Simulation summary

The etch step (*O)3Si(CH3) + HF(g) + NH3(g) → (*O)3SiF + CH4(g) + NH3(g) (HF replacing CH3, with NH3 as the proton's relay) on a-SiO2 with a surface Si-CH3 concentration of 4.1 × 10¹⁴ cm⁻² (at the Si that starts bonded to O at 1.61, O at 1.64, O at 1.66 and C at 1.84 Å, whose 1.84 Å bond breaks, 1.45 nm² cell) was studied in r2SCAN+rVV10 (remark: one patch of a glass that a learned potential made; one site of one small amorphous model; the saddle covers only a later part of the step), where its Δμ_⊥ per cell (initial surface → TS, outward positive) equals 0.68 e Å. Within r2SCAN+rVV10, the reaction GeH3(g) + H* → GeH4(g) (abstraction by a radical) at a surface Si atom on H:Si(001)-2×1 (2.36 nm² cell) is found to have a Δμ_⊥ per cell (TS minus unreacted surface, positive toward vacuum) of -0.01 e Å, a Hirshfeld net atomic charge of the reacting silicon in the activated complex of 0.06 e, a Hirshfeld net atomic charge of the reacting hydrogen in the activated complex of -0.08 e, a Hirshfeld net atomic charge of the reacting germanium in the activated complex of 0.21 e and an outward dipole of the supercell after the reaction and removal of any gaseous by-product, minus that of the pre-reaction surface of -0.01 e Å.